At the r2SCAN molecular dynamics level, the recoil ejection of SiH from the surface of initially bare Si(111), with adatoms and rest atoms (2×2), then modified (added H: 1.3 per nm²) (T = 0 K, supercell area 1.54 nm², one trajectory following a 9.114 eV outward normal recoil of the whole SiH species, with its Si atom 1.49 Å deeper than the topmost atom and 3 Si–Si bonds to the surface) shows a rise of the SiH (at 96.69 fs) of 3.53 Å.